Relaxed structures from a DFT study of HCOOH adsorbed on Ir(111) precovered with 2.9 CH2CHCH2 per nm²

They can include metastable forms and reference structures, such as a clean host or a free molecule. Learned potentials proposed many of the starting structures, and made any amorphous part.

A slab (C10H17Ir96O2), relaxed in rev-vdW-DF2 with the first 64 atoms held:
125
Lattice="10.9144 0 0 -5.4572 9.4522 0 0 0 27.5" pbc="T T F"
Ir 1.364 0.788 6
Ir 4.093 0.788 6
Ir 6.822 0.788 6
Ir 9.55 0.788 6
Ir 0 3.151 6
Ir 2.729 3.151 6
Ir 5.457 3.151 6
Ir 8.186 3.151 6
Ir -1.364 5.514 6
Ir 1.364 5.514 6
Ir 4.093 5.514 6
Ir 6.822 5.514 6
Ir -2.729 7.877 6
Ir 0 7.877 6
Ir 2.729 7.877 6
Ir 5.457 7.877 6
Ir 0 0 8.228
Ir 2.729 0 8.228
Ir 5.457 0 8.228
Ir 8.186 0 8.228
Ir -1.364 2.363 8.228
Ir 1.364 2.363 8.228
Ir 4.093 2.363 8.228
Ir 6.822 2.363 8.228
Ir -2.729 4.726 8.228
Ir 0 4.726 8.228
Ir 2.729 4.726 8.228
Ir 5.457 4.726 8.228
Ir -4.093 7.089 8.228
Ir -1.364 7.089 8.228
Ir 1.364 7.089 8.228
Ir 4.093 7.089 8.228
Ir 0 1.575 10.456
Ir 2.729 1.575 10.456
Ir 5.457 1.575 10.456
Ir 8.186 1.575 10.456
Ir -1.364 3.938 10.456
Ir 1.364 3.938 10.456
Ir 4.093 3.938 10.456
Ir 6.822 3.938 10.456
Ir -2.729 6.301 10.456
Ir 0 6.301 10.456
Ir 2.729 6.301 10.456
Ir 5.457 6.301 10.456
Ir -4.093 8.665 10.456
Ir -1.364 8.665 10.456
Ir 1.364 8.665 10.456
Ir 4.093 8.665 10.456
Ir 1.364 0.788 12.684
Ir 4.093 0.788 12.684
Ir 6.822 0.788 12.684
Ir 9.55 0.788 12.684
Ir 0 3.151 12.684
Ir 2.729 3.151 12.684
Ir 5.457 3.151 12.684
Ir 8.186 3.151 12.684
Ir -1.364 5.514 12.684
Ir 1.364 5.514 12.684
Ir 4.093 5.514 12.684
Ir 6.822 5.514 12.684
Ir -2.729 7.877 12.684
Ir 0 7.877 12.684
Ir 2.729 7.877 12.684
Ir 5.457 7.877 12.684
Ir 0.011 0 14.925
Ir 4.091 2.341 14.885
Ir 6.816 2.349 14.914
Ir -1.357 2.353 14.889
Ir 1.361 2.369 14.93
Ir 0.02 4.736 14.89
Ir 2.725 4.731 14.927
Ir 5.46 4.72 14.898
Ir 8.183 4.717 14.918
Ir -4.096 7.099 14.887
Ir -1.342 7.097 14.902
Ir 1.381 7.097 14.919
Ir 4.079 7.092 14.938
Ir -2.727 9.443 14.91
Ir 0.008 9.44 14.92
Ir 2.737 9.439 14.904
Ir 2.727 1.576 17.043
Ir 8.205 1.591 17.03
Ir 5.485 6.266 17.039
Ir -0.021 1.608 17.15
Ir -1.351 3.947 17.054
Ir 4.13 3.892 17.051
Ir -2.709 6.295 17.06
Ir -0.016 6.326 17.054
Ir -4.079 8.612 17.147
Ir 5.447 1.555 17.169
Ir 1.38 3.919 17.158
Ir 6.834 3.933 17.156
Ir 2.773 6.293 17.219
Ir -1.393 8.665 17.165
Ir 1.411 8.685 17.151
Ir 4.126 8.691 17.173
H -2.205 5.094 19.056
C 5.465 0.668 19.166
C -0.359 1.166 19.202
C -4.699 8.408 19.181
C 4.913 9.136 19.165
C -1.238 9.304 19.195
C 1.237 9.276 19.193
C 1.451 4.114 19.283
C 1.672 5.549 19.291
O 6.671 3.84 19.397
H 0.784 6.184 19.43
C 2.95 6.177 19.367
H 3.335 0.429 19.503
H 7.588 0.371 19.528
H 6.119 7.351 19.476
H 9.678 1.713 19.578
H 0.546 1.481 19.748
H 2.287 3.521 19.677
H 0.482 3.81 19.693
H 3.795 5.544 19.66
H 5.477 1.581 19.788
H 2.981 7.188 19.777
H -1.168 8.375 19.79
H 1.117 8.353 19.788
H 4.125 8.741 19.83
H -3.913 8.889 19.788
O -2.369 4.959 20.07
C 7.441 4.287 20.257
H 7.214 4.126 21.325

A slab (C10H17Ir96O2), relaxed in rev-vdW-DF2 with the first 64 atoms held:
125
Lattice="10.9144 0 0 -5.4572 9.4522 0 0 0 27.5" pbc="T T F"
Ir 1.364 0.788 6
Ir 4.093 0.788 6
Ir 6.822 0.788 6
Ir 9.55 0.788 6
Ir 0 3.151 6
Ir 2.729 3.151 6
Ir 5.457 3.151 6
Ir 8.186 3.151 6
Ir -1.364 5.514 6
Ir 1.364 5.514 6
Ir 4.093 5.514 6
Ir 6.822 5.514 6
Ir -2.729 7.877 6
Ir 0 7.877 6
Ir 2.729 7.877 6
Ir 5.457 7.877 6
Ir 0 0 8.228
Ir 2.729 0 8.228
Ir 5.457 0 8.228
Ir 8.186 0 8.228
Ir -1.364 2.363 8.228
Ir 1.364 2.363 8.228
Ir 4.093 2.363 8.228
Ir 6.822 2.363 8.228
Ir -2.729 4.726 8.228
Ir 0 4.726 8.228
Ir 2.729 4.726 8.228
Ir 5.457 4.726 8.228
Ir -4.093 7.089 8.228
Ir -1.364 7.089 8.228
Ir 1.364 7.089 8.228
Ir 4.093 7.089 8.228
Ir 0 1.575 10.456
Ir 2.729 1.575 10.456
Ir 5.457 1.575 10.456
Ir 8.186 1.575 10.456
Ir -1.364 3.938 10.456
Ir 1.364 3.938 10.456
Ir 4.093 3.938 10.456
Ir 6.822 3.938 10.456
Ir -2.729 6.301 10.456
Ir 0 6.301 10.456
Ir 2.729 6.301 10.456
Ir 5.457 6.301 10.456
Ir -4.093 8.665 10.456
Ir -1.364 8.665 10.456
Ir 1.364 8.665 10.456
Ir 4.093 8.665 10.456
Ir 1.364 0.788 12.684
Ir 4.093 0.788 12.684
Ir 6.822 0.788 12.684
Ir 9.55 0.788 12.684
Ir 0 3.151 12.684
Ir 2.729 3.151 12.684
Ir 5.457 3.151 12.684
Ir 8.186 3.151 12.684
Ir -1.364 5.514 12.684
Ir 1.364 5.514 12.684
Ir 4.093 5.514 12.684
Ir 6.822 5.514 12.684
Ir -2.729 7.877 12.684
Ir 0 7.877 12.684
Ir 2.729 7.877 12.684
Ir 5.457 7.877 12.684
Ir 8.181 0.007 14.915
Ir 9.536 2.345 14.908
Ir 1.366 2.373 14.9
Ir 4.097 2.362 14.902
Ir 6.834 2.356 14.929
Ir 0.022 4.72 14.916
Ir 2.725 4.713 14.904
Ir 5.46 4.709 14.922
Ir 8.183 4.716 14.912
Ir -4.085 7.101 14.901
Ir -1.364 7.103 14.89
Ir 1.361 7.096 14.897
Ir 4.095 7.08 14.873
Ir -2.722 9.442 14.908
Ir 0.008 9.445 14.916
Ir -5.432 9.45 14.908
Ir 0.011 1.572 17.041
Ir 2.736 1.581 17.032
Ir 5.431 1.583 17.047
Ir -2.705 6.287 17.044
Ir 2.744 6.325 17.034
Ir 5.45 6.306 17.044
Ir 4.126 8.625 17.037
Ir -1.357 3.941 17.053
Ir -0.002 6.31 17.06
Ir 4.087 3.927 17.161
Ir 6.832 3.951 17.151
Ir 1.389 8.632 17.163
Ir -1.356 8.65 17.167
Ir 8.217 1.554 17.28
Ir 1.342 3.949 17.304
Ir -4.105 8.654 17.323
H -2.173 5.185 19.024
C 7.394 0.914 19.305
C 3.659 3.952 19.256
C 2.269 4.443 19.289
C -1.771 8.727 19.259
C 1.677 8.916 19.253
C -3.191 9.135 19.302
C 8.704 1.471 19.388
C 1.107 3.629 19.429
O 6.693 3.962 19.391
C -4.296 8.244 19.434
H 2.085 0.739 19.531
H 2.146 5.518 19.48
H 9.535 0.79 19.597
H 6.545 1.562 19.551
H 2.538 8.318 19.585
H 4.342 0.033 19.71
H 1.227 2.579 19.712
H 3.779 2.936 19.658
H 4.369 4.646 19.72
H -4.098 7.196 19.673
H -1.586 7.735 19.694
H 8.848 2.47 19.801
H 0.19 4.091 19.803
H 0.765 8.608 19.776
H 5.676 8.624 19.835
O -2.36 5.107 20.048
C 7.44 4.453 20.245
H 7.182 4.356 21.315

A slab (C10H17Ir96O2), relaxed in rev-vdW-DF2 with the first 64 atoms held:
125
Lattice="10.9144 0 0 -5.4572 9.4522 0 0 0 27.5" pbc="T T F"
Ir 1.364 0.788 6
Ir 4.093 0.788 6
Ir 6.822 0.788 6
Ir 9.55 0.788 6
Ir 0 3.151 6
Ir 2.729 3.151 6
Ir 5.457 3.151 6
Ir 8.186 3.151 6
Ir -1.364 5.514 6
Ir 1.364 5.514 6
Ir 4.093 5.514 6
Ir 6.822 5.514 6
Ir -2.729 7.877 6
Ir 0 7.877 6
Ir 2.729 7.877 6
Ir 5.457 7.877 6
Ir 0 0 8.228
Ir 2.729 0 8.228
Ir 5.457 0 8.228
Ir 8.186 0 8.228
Ir -1.364 2.363 8.228
Ir 1.364 2.363 8.228
Ir 4.093 2.363 8.228
Ir 6.822 2.363 8.228
Ir -2.729 4.726 8.228
Ir 0 4.726 8.228
Ir 2.729 4.726 8.228
Ir 5.457 4.726 8.228
Ir -4.093 7.089 8.228
Ir -1.364 7.089 8.228
Ir 1.364 7.089 8.228
Ir 4.093 7.089 8.228
Ir 0 1.575 10.456
Ir 2.729 1.575 10.456
Ir 5.457 1.575 10.456
Ir 8.186 1.575 10.456
Ir -1.364 3.938 10.456
Ir 1.364 3.938 10.456
Ir 4.093 3.938 10.456
Ir 6.822 3.938 10.456
Ir -2.729 6.301 10.456
Ir 0 6.301 10.456
Ir 2.729 6.301 10.456
Ir 5.457 6.301 10.456
Ir -4.093 8.665 10.456
Ir -1.364 8.665 10.456
Ir 1.364 8.665 10.456
Ir 4.093 8.665 10.456
Ir 1.364 0.788 12.684
Ir 4.093 0.788 12.684
Ir 6.822 0.788 12.684
Ir 9.55 0.788 12.684
Ir 0 3.151 12.684
Ir 2.729 3.151 12.684
Ir 5.457 3.151 12.684
Ir 8.186 3.151 12.684
Ir -1.364 5.514 12.684
Ir 1.364 5.514 12.684
Ir 4.093 5.514 12.684
Ir 6.822 5.514 12.684
Ir -2.729 7.877 12.684
Ir 0 7.877 12.684
Ir 2.729 7.877 12.684
Ir 5.457 7.877 12.684
Ir 0.014 -0.001 14.924
Ir -1.355 2.349 14.887
Ir 1.373 2.353 14.921
Ir 4.093 2.354 14.911
Ir 6.809 2.359 14.93
Ir 0.017 4.719 14.89
Ir 2.732 4.718 14.923
Ir 5.449 4.708 14.91
Ir 8.184 4.712 14.923
Ir -4.085 7.091 14.892
Ir -1.346 7.105 14.91
Ir 1.377 7.081 14.893
Ir 4.1 7.088 14.907
Ir -2.72 9.441 14.913
Ir -0.002 9.447 14.927
Ir 2.745 9.447 14.882
Ir 2.71 1.543 17.036
Ir 8.187 1.563 17.04
Ir 0.037 6.276 17.049
Ir 5.494 6.279 17.025
Ir -1.342 3.938 17.059
Ir -2.707 6.287 17.052
Ir 1.425 8.639 17.05
Ir -0.035 1.597 17.162
Ir 5.474 1.553 17.156
Ir 1.353 3.905 17.168
Ir 4.068 3.941 17.165
Ir 6.838 3.935 17.157
Ir 2.758 6.327 17.169
Ir -4.081 8.608 17.153
Ir 4.112 8.669 17.178
Ir -1.331 8.628 17.283
H -2.037 4.933 19.057
C -0.493 1.139 19.197
C 1.982 3.729 19.197
C 3.317 4.392 19.168
C 3.208 5.879 19.202
C -4.685 8.46 19.194
C 4.878 9.1 19.168
C 4.195 0.232 19.292
C 5.315 1.185 19.251
O 6.696 3.936 19.381
C -1.127 8.271 19.408
H 3.208 0.662 19.505
H 9.486 1.622 19.517
H 2.027 2.677 19.513
H 4.132 6.375 19.53
H 6.21 7.409 19.524
H 6.263 0.76 19.609
H 5.097 2.139 19.744
H -0.144 7.861 19.657
H 0.348 1.53 19.795
H 4.106 3.952 19.805
H 1.215 4.263 19.785
H 2.349 6.256 19.784
H -1.97 7.69 19.791
H 4.105 8.644 19.812
H -3.95 9.018 19.8
O -2.256 4.884 20.068
C 7.483 4.342 20.245
H 7.203 4.263 21.31

A slab (C10H17Ir96O2), relaxed in rev-vdW-DF2 with the first 64 atoms held:
125
Lattice="10.9144 0 0 -5.4572 9.4522 0 0 0 27.5" pbc="T T F"
Ir 1.364 0.788 6
Ir 4.093 0.788 6
Ir 6.822 0.788 6
Ir 9.55 0.788 6
Ir 0 3.151 6
Ir 2.729 3.151 6
Ir 5.457 3.151 6
Ir 8.186 3.151 6
Ir -1.364 5.514 6
Ir 1.364 5.514 6
Ir 4.093 5.514 6
Ir 6.822 5.514 6
Ir -2.729 7.877 6
Ir 0 7.877 6
Ir 2.729 7.877 6
Ir 5.457 7.877 6
Ir 0 0 8.228
Ir 2.729 0 8.228
Ir 5.457 0 8.228
Ir 8.186 0 8.228
Ir -1.364 2.363 8.228
Ir 1.364 2.363 8.228
Ir 4.093 2.363 8.228
Ir 6.822 2.363 8.228
Ir -2.729 4.726 8.228
Ir 0 4.726 8.228
Ir 2.729 4.726 8.228
Ir 5.457 4.726 8.228
Ir -4.093 7.089 8.228
Ir -1.364 7.089 8.228
Ir 1.364 7.089 8.228
Ir 4.093 7.089 8.228
Ir 0 1.575 10.456
Ir 2.729 1.575 10.456
Ir 5.457 1.575 10.456
Ir 8.186 1.575 10.456
Ir -1.364 3.938 10.456
Ir 1.364 3.938 10.456
Ir 4.093 3.938 10.456
Ir 6.822 3.938 10.456
Ir -2.729 6.301 10.456
Ir 0 6.301 10.456
Ir 2.729 6.301 10.456
Ir 5.457 6.301 10.456
Ir -4.093 8.665 10.456
Ir -1.364 8.665 10.456
Ir 1.364 8.665 10.456
Ir 4.093 8.665 10.456
Ir 1.364 0.788 12.684
Ir 4.093 0.788 12.684
Ir 6.822 0.788 12.684
Ir 9.55 0.788 12.684
Ir 0 3.151 12.684
Ir 2.729 3.151 12.684
Ir 5.457 3.151 12.684
Ir 8.186 3.151 12.684
Ir -1.364 5.514 12.684
Ir 1.364 5.514 12.684
Ir 4.093 5.514 12.684
Ir 6.822 5.514 12.684
Ir -2.729 7.877 12.684
Ir 0 7.877 12.684
Ir 2.729 7.877 12.684
Ir 5.457 7.877 12.684
Ir 5.471 0.007 14.941
Ir 6.823 2.348 14.892
Ir 1.373 2.358 14.876
Ir 4.114 2.359 14.921
Ir 9.553 2.356 14.907
Ir -2.718 4.716 14.929
Ir 0.01 4.737 14.911
Ir 2.757 4.727 14.928
Ir 5.46 4.723 14.888
Ir -4.098 7.102 14.913
Ir -1.346 7.09 14.879
Ir 1.375 7.086 14.915
Ir 4.092 7.088 14.919
Ir -2.738 9.435 14.907
Ir 2.729 9.426 14.919
Ir 5.449 9.423 14.902
Ir 0.011 1.583 17.036
Ir 8.204 1.561 17.05
Ir 1.375 3.881 17.038
Ir 5.468 6.28 17.047
Ir -1.391 8.652 17.042
Ir 2.707 1.559 17.051
Ir -1.349 3.917 17.147
Ir 6.855 3.94 17.063
Ir -2.713 6.295 17.069
Ir 5.469 1.549 17.175
Ir 4.085 3.935 17.183
Ir -0.001 6.307 17.153
Ir 2.732 6.257 17.154
Ir 4.088 8.645 17.15
Ir 1.344 8.664 17.162
Ir -4.075 8.656 17.315
H -2.721 5.441 19.097
C 0.726 6.702 19.148
C 2.042 6.014 19.164
C 0.867 8.183 19.184
C 4.495 8.719 19.246
C 5.51 1.694 19.315
C 5.446 3.124 19.256
H 6.394 3.682 19.343
C 4.23 3.879 19.319
C -5.038 9.229 19.28
O -1.117 3.682 19.373
H 1.948 4.953 19.437
H 0.535 0.857 19.451
C -3.886 8.405 19.45
H -0.061 8.675 19.501
H 4.62 1.207 19.732
H 6.454 1.279 19.677
H 3.367 3.34 19.731
H 4.333 4.902 19.69
H 4.405 7.707 19.665
H 3.771 9.408 19.701
H -0.055 6.282 19.805
H 2.797 6.501 19.807
H -4.037 7.367 19.757
H 1.715 8.539 19.796
H -2.964 8.857 19.825
O -2.607 5.236 20.116
C -1.712 4.296 20.267
H -1.507 4.058 21.325

A slab (C10H17Ir96O2), relaxed in rev-vdW-DF2 with the first 64 atoms held:
125
Lattice="10.9144 0 0 -5.4572 9.4522 0 0 0 27.5" pbc="T T F"
Ir 1.364 0.788 6
Ir 4.093 0.788 6
Ir 6.822 0.788 6
Ir 9.55 0.788 6
Ir 0 3.151 6
Ir 2.729 3.151 6
Ir 5.457 3.151 6
Ir 8.186 3.151 6
Ir -1.364 5.514 6
Ir 1.364 5.514 6
Ir 4.093 5.514 6
Ir 6.822 5.514 6
Ir -2.729 7.877 6
Ir 0 7.877 6
Ir 2.729 7.877 6
Ir 5.457 7.877 6
Ir 0 0 8.228
Ir 2.729 0 8.228
Ir 5.457 0 8.228
Ir 8.186 0 8.228
Ir -1.364 2.363 8.228
Ir 1.364 2.363 8.228
Ir 4.093 2.363 8.228
Ir 6.822 2.363 8.228
Ir -2.729 4.726 8.228
Ir 0 4.726 8.228
Ir 2.729 4.726 8.228
Ir 5.457 4.726 8.228
Ir -4.093 7.089 8.228
Ir -1.364 7.089 8.228
Ir 1.364 7.089 8.228
Ir 4.093 7.089 8.228
Ir 0 1.575 10.456
Ir 2.729 1.575 10.456
Ir 5.457 1.575 10.456
Ir 8.186 1.575 10.456
Ir -1.364 3.938 10.456
Ir 1.364 3.938 10.456
Ir 4.093 3.938 10.456
Ir 6.822 3.938 10.456
Ir -2.729 6.301 10.456
Ir 0 6.301 10.456
Ir 2.729 6.301 10.456
Ir 5.457 6.301 10.456
Ir -4.093 8.665 10.456
Ir -1.364 8.665 10.456
Ir 1.364 8.665 10.456
Ir 4.093 8.665 10.456
Ir 1.364 0.788 12.684
Ir 4.093 0.788 12.684
Ir 6.822 0.788 12.684
Ir 9.55 0.788 12.684
Ir 0 3.151 12.684
Ir 2.729 3.151 12.684
Ir 5.457 3.151 12.684
Ir 8.186 3.151 12.684
Ir -1.364 5.514 12.684
Ir 1.364 5.514 12.684
Ir 4.093 5.514 12.684
Ir 6.822 5.514 12.684
Ir -2.729 7.877 12.684
Ir 0 7.877 12.684
Ir 2.729 7.877 12.684
Ir 5.457 7.877 12.684
Ir 10.908 -0.001 14.917
Ir 1.356 2.348 14.925
Ir 4.084 2.348 14.889
Ir 6.829 2.349 14.9
Ir 9.554 2.349 14.912
Ir -2.711 4.741 14.885
Ir 0.007 4.718 14.911
Ir 2.716 4.718 14.888
Ir 5.461 4.739 14.912
Ir -4.08 7.095 14.918
Ir -1.349 7.092 14.92
Ir 1.364 7.089 14.914
Ir 4.103 7.096 14.94
Ir -2.725 9.449 14.916
Ir 0.003 9.435 14.912
Ir 2.727 9.447 14.915
Ir 5.438 1.589 17.039
Ir -1.4 3.932 17.034
Ir 4.106 3.941 17.043
Ir -4.116 8.688 17.048
Ir -0.045 1.579 17.145
Ir 6.83 3.943 17.057
Ir 2.72 6.248 17.053
Ir 1.366 8.664 17.149
Ir 2.762 1.582 17.159
Ir 8.135 1.602 17.155
Ir 1.376 3.907 17.18
Ir -2.69 6.295 17.175
Ir 0.03 6.253 17.16
Ir 5.475 6.289 17.162
Ir 4.087 8.631 17.157
Ir -1.388 8.682 17.151
H 5.669 4.089 19.049
C 7.649 1.151 19.185
C 0.134 2.182 19.185
C 2.607 2.162 19.204
C 1.378 3.005 19.171
C -0.534 6.135 19.206
C -1.897 6.742 19.167
C -1.862 8.23 19.184
C 3.424 8.452 19.18
C 2.091 9.115 19.151
O 5.602 6.47 19.355
H 6.716 1.642 19.5
H -0.756 2.741 19.508
H 3.501 2.701 19.543
H 3.368 7.396 19.48
H -2.825 8.673 19.481
H -0.533 5.095 19.56
H 0.223 1.246 19.766
H 2.491 1.228 19.777
H 8.491 1.532 19.786
H 1.385 3.907 19.809
H -2.656 6.261 19.808
H 0.206 6.727 19.771
H -1.044 8.669 19.784
H 1.306 8.665 19.786
H 4.192 8.974 19.778
O 5.676 4.303 20.062
C 5.662 5.596 20.23
H 5.711 5.897 21.29

A slab (C10H17Ir96O2), relaxed in rev-vdW-DF2 with the first 64 atoms held:
125
Lattice="10.9144 0 0 -5.4572 9.4522 0 0 0 27.5" pbc="T T F"
Ir 1.364 0.788 6
Ir 4.093 0.788 6
Ir 6.822 0.788 6
Ir 9.55 0.788 6
Ir 0 3.151 6
Ir 2.729 3.151 6
Ir 5.457 3.151 6
Ir 8.186 3.151 6
Ir -1.364 5.514 6
Ir 1.364 5.514 6
Ir 4.093 5.514 6
Ir 6.822 5.514 6
Ir -2.729 7.877 6
Ir 0 7.877 6
Ir 2.729 7.877 6
Ir 5.457 7.877 6
Ir 0 0 8.228
Ir 2.729 0 8.228
Ir 5.457 0 8.228
Ir 8.186 0 8.228
Ir -1.364 2.363 8.228
Ir 1.364 2.363 8.228
Ir 4.093 2.363 8.228
Ir 6.822 2.363 8.228
Ir -2.729 4.726 8.228
Ir 0 4.726 8.228
Ir 2.729 4.726 8.228
Ir 5.457 4.726 8.228
Ir -4.093 7.089 8.228
Ir -1.364 7.089 8.228
Ir 1.364 7.089 8.228
Ir 4.093 7.089 8.228
Ir 0 1.575 10.456
Ir 2.729 1.575 10.456
Ir 5.457 1.575 10.456
Ir 8.186 1.575 10.456
Ir -1.364 3.938 10.456
Ir 1.364 3.938 10.456
Ir 4.093 3.938 10.456
Ir 6.822 3.938 10.456
Ir -2.729 6.301 10.456
Ir 0 6.301 10.456
Ir 2.729 6.301 10.456
Ir 5.457 6.301 10.456
Ir -4.093 8.665 10.456
Ir -1.364 8.665 10.456
Ir 1.364 8.665 10.456
Ir 4.093 8.665 10.456
Ir 1.364 0.788 12.684
Ir 4.093 0.788 12.684
Ir 6.822 0.788 12.684
Ir 9.55 0.788 12.684
Ir 0 3.151 12.684
Ir 2.729 3.151 12.684
Ir 5.457 3.151 12.684
Ir 8.186 3.151 12.684
Ir -1.364 5.514 12.684
Ir 1.364 5.514 12.684
Ir 4.093 5.514 12.684
Ir 6.822 5.514 12.684
Ir -2.729 7.877 12.684
Ir 0 7.877 12.684
Ir 2.729 7.877 12.684
Ir 5.457 7.877 12.684
Ir -1.355 2.345 14.897
Ir 1.368 2.342 14.888
Ir 4.09 2.374 14.909
Ir 6.823 2.365 14.892
Ir 0.013 4.735 14.875
Ir 2.743 4.725 14.915
Ir 5.461 4.712 14.929
Ir 8.183 4.727 14.914
Ir -4.091 7.105 14.916
Ir -1.354 7.109 14.89
Ir 1.381 7.099 14.935
Ir 4.092 7.078 14.887
Ir -5.445 9.447 14.92
Ir -2.727 9.436 14.93
Ir 0.005 9.44 14.916
Ir 2.72 9.434 14.899
Ir 2.75 1.581 17.035
Ir 5.473 1.591 17.034
Ir 8.201 1.569 17.04
Ir 1.336 3.92 17.038
Ir 0.001 6.26 17.044
Ir 5.483 6.309 17.043
Ir 4.082 8.638 17.039
Ir -1.328 3.931 17.061
Ir 6.869 3.926 17.144
Ir -2.699 6.296 17.058
Ir -0.012 1.577 17.175
Ir 2.74 6.279 17.166
Ir -1.342 8.661 17.166
Ir 4.09 3.911 17.292
Ir -4.1 8.642 17.308
Ir 1.387 8.681 17.303
H -2.032 5.048 19.052
C 1.269 0.241 19.308
C 0.183 1.239 19.267
C 4.034 4.909 19.294
C 2.941 5.9 19.255
C 0.506 8.27 19.308
C -0.905 8.702 19.256
C 3.834 3.501 19.405
O 6.887 3.728 19.41
C -4.391 8.286 19.42
C 1.612 9.163 19.405
H 2.27 0.624 19.538
H 5.033 5.295 19.522
H 4.413 0.276 19.63
H 6.874 0.769 19.612
H 2.827 3.143 19.64
H 1.991 5.495 19.634
H 0.675 7.218 19.562
H 5.512 7.931 19.647
H 10.141 0.857 19.654
H 0.447 2.192 19.747
H 4.651 2.886 19.789
H 3.206 6.836 19.766
H -3.595 7.662 19.833
H -1.573 7.998 19.769
H 2.56 8.797 19.806
O -2.184 4.902 20.068
C 7.668 4.169 20.26
H 7.493 3.946 21.329

A slab (C9H15Ir96), relaxed in rev-vdW-DF2 with the first 64 atoms held:
120
Lattice="10.9144 0 0 -5.4572 9.4522 0 0 0 27.5" pbc="T T F"
Ir 1.364 0.788 6
Ir 4.093 0.788 6
Ir 6.822 0.788 6
Ir 9.55 0.788 6
Ir 0 3.151 6
Ir 2.729 3.151 6
Ir 5.457 3.151 6
Ir 8.186 3.151 6
Ir -1.364 5.514 6
Ir 1.364 5.514 6
Ir 4.093 5.514 6
Ir 6.822 5.514 6
Ir -2.729 7.877 6
Ir 0 7.877 6
Ir 2.729 7.877 6
Ir 5.457 7.877 6
Ir 0 0 8.228
Ir 2.729 0 8.228
Ir 5.457 0 8.228
Ir 8.186 0 8.228
Ir -1.364 2.363 8.228
Ir 1.364 2.363 8.228
Ir 4.093 2.363 8.228
Ir 6.822 2.363 8.228
Ir -2.729 4.726 8.228
Ir 0 4.726 8.228
Ir 2.729 4.726 8.228
Ir 5.457 4.726 8.228
Ir -4.093 7.089 8.228
Ir -1.364 7.089 8.228
Ir 1.364 7.089 8.228
Ir 4.093 7.089 8.228
Ir 0 1.575 10.456
Ir 2.729 1.575 10.456
Ir 5.457 1.575 10.456
Ir 8.186 1.575 10.456
Ir -1.364 3.938 10.456
Ir 1.364 3.938 10.456
Ir 4.093 3.938 10.456
Ir 6.822 3.938 10.456
Ir -2.729 6.301 10.456
Ir 0 6.301 10.456
Ir 2.729 6.301 10.456
Ir 5.457 6.301 10.456
Ir -4.093 8.665 10.456
Ir -1.364 8.665 10.456
Ir 1.364 8.665 10.456
Ir 4.093 8.665 10.456
Ir 1.364 0.788 12.684
Ir 4.093 0.788 12.684
Ir 6.822 0.788 12.684
Ir 9.55 0.788 12.684
Ir 0 3.151 12.684
Ir 2.729 3.151 12.684
Ir 5.457 3.151 12.684
Ir 8.186 3.151 12.684
Ir -1.364 5.514 12.684
Ir 1.364 5.514 12.684
Ir 4.093 5.514 12.684
Ir 6.822 5.514 12.684
Ir -2.729 7.877 12.684
Ir 0 7.877 12.684
Ir 2.729 7.877 12.684
Ir 5.457 7.877 12.684
Ir -1.35 2.345 14.903
Ir 1.369 2.344 14.893
Ir 4.089 2.373 14.913
Ir 6.822 2.354 14.875
Ir -2.724 4.733 14.894
Ir 0.012 4.731 14.885
Ir 2.743 4.723 14.921
Ir 5.452 4.717 14.902
Ir -4.088 7.108 14.921
Ir -1.353 7.111 14.898
Ir 1.381 7.096 14.934
Ir 4.091 7.079 14.891
Ir -5.446 9.447 14.923
Ir -2.724 9.437 14.931
Ir 0.005 9.438 14.922
Ir 2.719 9.435 14.907
Ir 2.751 1.585 17.04
Ir 5.487 1.601 17.042
Ir 8.188 1.587 17.048
Ir 1.336 3.919 17.048
Ir -0.001 6.252 17.05
Ir 5.49 6.294 17.038
Ir 4.082 8.639 17.042
Ir -1.355 3.937 17.072
Ir 6.864 3.924 17.064
Ir -2.704 6.273 17.063
Ir -0.012 1.576 17.174
Ir 2.746 6.273 17.171
Ir -1.342 8.66 17.163
Ir 4.12 3.911 17.3
Ir -4.102 8.641 17.301
Ir 1.389 8.679 17.3
C 1.27 0.241 19.307
C 0.186 1.24 19.267
C 4.111 4.931 19.291
C 2.989 5.889 19.258
C 0.496 8.238 19.304
C -0.911 8.678 19.254
C 3.958 3.519 19.419
C -4.396 8.287 19.414
C 1.608 9.122 19.412
H 2.272 0.621 19.536
H 5.106 5.346 19.499
H 0.659 7.181 19.541
H 4.411 0.248 19.639
H 6.878 0.725 19.631
H 2.055 5.456 19.646
H 5.505 7.938 19.64
H 10.143 0.863 19.655
H 0.452 2.194 19.742
H 2.971 3.128 19.691
H 4.802 2.932 19.791
H 3.229 6.832 19.769
H -3.606 7.654 19.824
H -1.584 7.97 19.755
H 2.553 8.746 19.81
